Computed values

At the hybrid DFT (HSE06) level, an O vacancy with added 2 H near the interface of amorphous Al2O3 on amorphous InGa3Zn2O8 (0.8 Å into the amorphous InGa3Zn2O8 from interface 2) (remark: one site in one model; one charge is only metastable; the glass itself may hold the carrier; the passivant doesn't stay bonded at the defect; an unsure charge correction; this method missed its lab check) shows an ε(+4/+2) − E_VBM, a-InGa₃Zn₂O₈ of 3.01 eV.

According to ωB97M-V//ωB97X-D3(BJ), the gas-phase dissociation ZnMe(NSi2H6)⁻ → ZnMe⁻ + NSi2H6 (remark: not checked against measurements) has a ΔE of dissociation at 0 K of 3.42 eV.

According to CCSD(T)//ωB97X-D3(BJ), the gas-phase ion-pair formation e⁻ + MgH → Mg⁺ + H⁻ + e⁻ (remark: not checked against measurements) has a 0 K thermochemical threshold energy of 8.16 eV.

At the harmonic transition-state theory on rev-vdW-DF2 level, the reaction NH3* + I* → NH2* + HI* on N/Ti-terminated TiN(100) (remark: this method missed its lab check on barriers) shows a log10 of the backward rate constant in site⁻¹ s⁻¹ at 300 °C and unit coverages of 12.7.

At the DFT-PBEsol level, wurtzite Al0.67Sc0.33N with Be on 4.17% of the cation sites and O on 4.17% of the anion sites (stress-free, one quasi-random Al30Sc16Be2N46O2 cell, single domain) (remark: not checked against measurements) shows an elastic tensor component C11 of 279 GPa, an elastic tensor component C12 of 139 GPa, an elastic tensor component C13 of 124 GPa, an elastic tensor component C33 of 178 GPa and an elastic tensor component C44 of 95 GPa.

According to ωB97M-V/SMD//B3LYP-D4 with no outer waters, the aqueous conversion of [Ni(C2H3O2)(OH)(H2O)4] (octahedral, triplet, ligand bound by 1 carboxyl O) to [Ni(C2H3O2)(OH)(H2O)3] (octahedral, triplet, ligand bound by 2 carboxyl O) (balanced by liquid water; ligand, in any protonation state: acetate) (remark: not checked against measurements) has a Gibbs energy change under standard-state conditions at 25 °C of -3.2 kJ mol⁻¹.

According to DFT (r2SCAN), a Zn atom (neighbours O at 1.89, 1.90, 1.95 and 1.98 Å; nearest metal Zn at 2.70 Å; 2.35 Å from the defect) at an O vacancy (charge +2; the missing O was bonded to 2 In and 1 Zn; nearest metals In at 2.2 Å, Zn at 2.4 Å, In at 2.4 Å, In at 3.1 Å and Zn at 3.2 Å) in amorphous phase of In-Ga-Zn-O with 2:1:1 cation stoichiometry (remark: such values missed their lab check; a learned potential made the glass) has a ⁶⁷Zn NMR quadrupolar coupling parameter C_Q of -18.3 MHz and a quadrupole asymmetry parameter η of 0.72.

At the DFT (r2SCAN) level, InAs (F-43m) with Sc on 6.25% of the In sites (1.1×10²¹ cm⁻³) (periodic array of neutral dopants, at the undoped r2SCAN+rVV10 lattice, site symmetry -43m) (remark: not checked against measurements) shows an interatomic distance from Sc averaged over its first nearest neighbors (1NN) of 2.623 Å, a Sc off-centering distance of 0.00 Å and an average nearest-neighbor distance of the replaced atom in the undoped crystal of 2.634 Å.

At the hybrid DFT (HSE06) level, As_Al in yttrium aluminum nitride YAl₃N₄ (space group No. 8) (ordered-alloy cell, site 2a, N coordination number 4, mean distance to these N atoms 1.96 Å, with elemental reference states as the atomic chemical potentials) (remark: not checked against measurements) shows a formation energy ΔEf with the Fermi level at the center of the bandgap of 4.02 eV, a most stable charge state with the Fermi level at midgap of 2 e, a defect formation energy at the valence band maximum (q = +2) of 0.28 eV, a defect formation energy at the valence band maximum (q = 0) of 4.16 eV, a defect formation energy at the valence band maximum (q = -2) of 10.02 eV and a defect formation energy at the valence band maximum (q = -3) of 13.54 eV.

According to r2SCAN-D4//ωB97X-D3(BJ), the gas-phase reaction Si(CH3)2(N(CH3)2)2 + Si(OCH3)(OSiH3)3 → Si(CH3)2(N(CH3)2)(OSi(OSiH3)3) + N(CH3)3 (second reactant: a molecular model of a methoxy group; surface modeled: silica) (remark: not checked against measurements) has a ΔHr(T = 298 K) of -122.4 kJ mol⁻¹.

According to DFT-PBEsol, vacancy-assisted diffusion of substitutional N on O sites in θ-Al₂O₃ (path: the lowest for long-range travel along one line, charge +1) (remark: not checked against measurements) has an E_mig of 2.73 eV.

At the transition-state theory on rev-vdW-DF2//r2SCAN+rVV10 level, the reaction O-H* + HfCp(NMe2)3 → O-Hf(C5H5)(NMe2)2* + HNMe2 (HfCp(NMe2)3 = (cyclopentadienyl)tris(dimethylamido)hafnium) at a full inhibitor layer of iodoethane (bound by EtI → C2H5* + I*; 1.7 per nm²) on amorphous HfO₂ with 6.7×10¹⁴ OH/cm² (cell footprint 1.19 nm², gas pressure set to 10 Pa) (remark: not checked against measurements; a spectator ligand has slipped on or left its metal; from a constrained structure, not a true saddle; one patch of a glass that a learned potential made; with estimated vibrations) shows a log10 of the net rate per site in s⁻¹ at 150 °C, for this reaction in the absence of competing ones of -6.4, a log10 of the net rate per site in s⁻¹ at 250 °C, for this reaction in the absence of competing ones of -6.5 and a log10 of the net rate per site in s⁻¹ at 350 °C, for this reaction in the absence of competing ones of -6.6.

At the ωB97X-D3(BJ) level, gaseous WH(CH3)(CO)5 shows a μ of 0.37 D.

According to r2SCAN+rVV10, a shorted capacitor of polar (Pca21) Hf0.5Zr0.5O2 (001) between Rh(001) electrodes (8 cation planes thick, ordered alloy, fcc Rh strained to fit the film, abrupt single-domain model, polarization counted from cubic fluorite, at the interface that the polarization points away from) (remark: not checked against measurements; the electrode is strained by up to 6.2%; an electrode reconstructed) has an area-normalised count of contacts from film oxygen to electrode rhodium of 15.1 per nm², a shortest distance from a film oxygen atom to an electrode rhodium atom of 2.09 Å, an average O(film)–Rh(electrode) bond length of 2.11 Å, an area-normalised count of contacts from film zirconium to electrode rhodium of 11.4 per nm², a shortest distance from a film zirconium atom to an electrode rhodium atom of 2.93 Å and an average Zr(film)–Rh(electrode) bond length of 3.41 Å.

According to r2SCAN on r2SCAN+rVV10 geometries, intact adsorbed EtSH on amorphous SiO₂ after drying, with 1.4 free OH/nm² and exposed, strained Si centers (areal coverage of 0.69 per square nanometer) (remark: one small patch, and a learned potential made the glass; the surface is metastable, as it has a lower form; at best metastable, as a reacted form is lower) has a change in vacuum level on adsorption (after minus before) of -0.79 eV.

According to r2SCAN on r2SCAN+rVV10 geometries, a Cl atom (in C2H6ClSi; bonded to Si; accepting an H bond from N) of the adsorbed product of the step N-H* + SiMe3Cl → N-SiMe2Cl* + CH4 on β-Si3N4(0001) with 6.0 NH2 and 6.0 NH per nm² (coverage 0.67 per nm²) (remark: the product may have lower forms) has a Bader charge on Cl in the ground state of -0.79 e, a Bader charge of Cl with the core hole (hole charge included) of 0.00 e and a ΔN_Bader of the adsorbate (core-hole state minus ground state, overestimates charge transfer) of 0.13.

At the DFT (r2SCAN) level, Al substituting for Si at the 90° Shockley partial in Si (space group No. 227) (Burgers vector 1/6⟨112⟩, line along ⟨110⟩, glide plane (111), core structure: glide set, with the double-period reconstruction, one defect per 15.4 Å of line) shows a d_min(Al–X) in bulk, X = any neighboring atom, charge state -1 of 2.41 Å and a Löwdin atomic charge on Al in the bulk (q = -1) of 0.04 e.

At the rev-vdW-DF2 level, CNH adsorbed on Si-terminated ZrSi2(021) (axes c < a < b) (remark: this method missed its lab check) shows a formation energy (gas-phase references: CH₄, NH₃, H₂) of 1.77 eV.

At the DFT-PBEsol level, Zn-site vanadium in zinc indium gallium oxide ZnInGaO₄ (space group No. 160) (modeled as ordered, charge state q = +3) (remark: its small supercell probably lowers the symmetry) shows a V self-force constant along the softest principal axis of 32.6 eV/Å², an on-site force constant of V along the intermediate principal axis of 45.6 eV/Å² and an on-site force constant of V along the stiffest direction of 45.6 eV/Å².

According to r2SCAN+rVV10//rev-vdW-DF2, the reaction Co(CO)* → Co* + CO* on Si-terminated CoSi2(111) precovered with 2.7 Co per nm² (periodic surface cell of 1.12 square nanometres) (remark: this method puts whole depositions too far uphill; may include the slab's own magnetism; the program warned about an electronic state) has an energy of reaction with all species adsorbed separately of 0.02 eV.

According to ωB97M-V/SMD//B3LYP-D4, the fifth intermediate in the aqueous cleavage of the Si-N bond of Si(NH2)2F-NH2 (a cluster model of silicon nitride) by H3PO4 (3 further explicit waters, etchant at 1 mol/L, associative path; at this point: adduct) has a Wiberg bond order between the central Si and the leaving N of 0.46, a net atomic charge of the silicon centre from intrinsic atomic orbitals of 1.83 e and a partial charge on the leaving nitrogen from intrinsic atomic orbital analysis of -0.76 e.

At the PBEsol + Landauer transport level, the asymmetric 39° (2 1̄ 2)/(3 7̄ 14) interface in a bicrystal of C11b WSi₂ (remark: the same calculation in r2SCAN missed its lab check on pure metals' clean boundaries; a lower structure may exist; sensitive to the cell, as the crystal has few channels) shows an AR of 12.7 fΩ m², an average reflection probability R for electrons incident from the (2 1̄ 2) grain of 65.5 %, an average reflection probability R for electrons incident from the (3 7̄ 14) grain of 68.1 % and a Landauer conductance divided by cross-sectional area of 0.05268 ×10¹⁵ S/m².

At the r2SCAN+rVV10 level, rock-salt GaN co-doped with 8.33 at.% Zn and 8.33 at.% Zr (cation basis) (no applied stress, one SQS realization with cell contents Ga₄₀Zn₄Zr₄N₄₈) shows a mean atomic charge of Ga from Bader analysis of 1.74 e, a mean atomic charge of Zr from Bader analysis of 2.40 e, a mean atomic charge of Zn from Bader analysis of 1.20 e and a mean atomic charge of N from Bader analysis of -1.75 e.

At the PBEsol + non-self-consistent spin-orbit coupling on rescaled r2SCAN geometries level, a free-standing 0.75 nm thick (100) film of RuAl (space group Pm-3m) (5 atomic layers, both faces Al-terminated, 300 K, current along [011]) (remark: not checked against measurements) shows a Sharvin conductance per unit width with EF shifted by -0.2 eV of 6.02 G₀/nm, a Sharvin conductance per unit width with EF shifted by -0.1 eV of 5.30 G₀/nm, a Sharvin conductance per unit width with EF shifted by +0.1 eV of 4.29 G₀/nm and a Sharvin conductance per unit width with EF shifted by +0.2 eV of 4.04 G₀/nm.

According to r2SCAN-D4/SMD//B3LYP-D4 with no outer waters, the binding of F⁻ to [RuF(H₂O)₅]²⁺ in aqueous solution to form [RuF₂(H₂O)₄]⁺ and H₂O (remark: the same calculation in ωB97M-V/SMD missed its lab check; the method's mean absolute error on like measurements is 8.8 log units) has a log stability constant (log₁₀ K) at 25 °C of 19.9.

At the HSE06+rVV10 on r2SCAN+rVV10 geometries level, Ga adatom on free-standing single-layer 1H-MoS₂ with a 21.8° tilt boundary of 5- and 7-fold rings containing S-S bonds (adsorption site, 120-atom periodic sheet) (remark: the cell has a second, opposite boundary; the spin state depends on the k-mesh) shows a HOMO energy referenced to vacuum at the atom-bearing face of -5.61 eV and a lowest unoccupied eigenvalue aligned to the electrostatic vacuum potential on the atom's side of -5.22 eV.

At the optB88-vdW//rev-vdW-DF2 level, the reaction Co(acac)3(g) + AlH(CH3)2(g) → CoAl(s) + 11/5 CH2CCHCCH(g) + 6 CO(g) + 48/5 H2(g) (acac: acetylacetonate) (remark: this method missed its lab check, putting depositions too far uphill) shows a ΔEel for the reaction of 17.96 eV, a ΔrG at 200 °C, pi = 1 bar for every gas of 4.71 eV, a ΔrG at 300 °C, pi = 1 bar for every gas of 2.46 eV and a ΔrG at 400 °C, pi = 1 bar for every gas of 0.20 eV.

According to ωB97M-V//ωB97X-D3(BJ), gaseous FeF2(CO)3⁻ (anion of: tricarbonyldifluoroiron) (remark: a ground state's spin is unsure) has a multiplicity of the electronic ground state of 2.

At the r2SCAN+rVV10 level, ZrO₂:Mg,W (3.12 and 3.12 cat%, respectively) in the monoclinic P21/c phase (no applied stress, one SQS realization with cell contents Zr₃₀MgWO₆₄) shows an average Z*_Born(Mg) of 2.40 e, an average Z*_Born(Zr) of 5.31 e, an average Z*_Born(W) of 6.80 e and an average Z*_Born(O) of -2.63 e.

At the HSE06 on r2SCAN geometries level, an O atom (bonded to 3 In and 1 Zn; 3.14 Å from the defect) at interstitial H (charge +1; as a hydroxyl; nearest metals In at 2.5 Å, In at 2.6 Å, Zn at 2.8 Å, In at 3.1 Å and Ga at 3.3 Å) in amorphous phase of In-Ga-Zn-O with 10:1:1 cation stoichiometry (remark: such values missed their lab check; a learned potential made the glass) shows a ¹⁷O NMR quadrupolar coupling parameter C_Q of 2.75 MHz.

At the PBEsol on rescaled r2SCAN geometries (VASP) level, substitutional Si on the As site at the (111) intrinsic stacking fault in indium arsenide InAs (space group No. 216) (defect charge of -1) (remark: not checked against measurements; uncertain by about 0.005 eV from the potential step across the fault) shows a dopant segregation energy at the site closest to the fault plane, taken from the side of the polar fault with the lower dopant energy, negative values meaning segregation is favored of 0.030 eV and a dopant segregation energy at the most favorable site near the fault, taken from the side of the polar fault with the lower dopant energy, negative values meaning segregation is favored of 0.008 eV.

According to optB88-vdW//rev-vdW-DF2, the reaction TiCpCl3* → TiCpCl2* + Cl* on Si-terminated C54-TiSi2(111) precovered with 18.4 Si per nm² (periodic surface cell of 1.36 square nanometres) (remark: the same calculation in rev-vdW-DF2 missed its lab check on clean surfaces' barriers; the surface itself rearranges; the layer rearranges into a lower form than its reference; an adsorbed state may be short-lived; the layer is metastable; only an estimate, as no saddle converged; a reactant or product has no intact minimum) has a reverse Ea relative to isolated adsorbed products of 1.68 eV.